Simulation summary

a free-standing (001) film of 6 cation layers cut from tetragonal (P42/nmc) ZrO2, indexed on a 3.6 × 3.6 × 5.2 Å cell, with 1 × (O replaced by 2 Cl) on each face per 26 Å² cell | HSE06 on r2SCAN+rVV10 geometries (remark: not checked against measurements; it may have no barrier to the lower form; only metastable; the k-mesh can miss a band edge) | electron affinity E_vac − EC (bulk EC, avg. of both faces) 4.47 eV
a free-standing (001) film of 3 cation layers cut from brookite (Pbca) TiO2, indexed on a 9.2 × 5.4 × 5.1 Å cell, bare | HSE06 on r2SCAN+rVV10 geometries (remark: not checked against measurements; it may have no barrier to the lower form; only metastable; the k-mesh can miss a band edge) | electron affinity E_vac − EC (bulk EC, avg. of both faces) 4.33 eV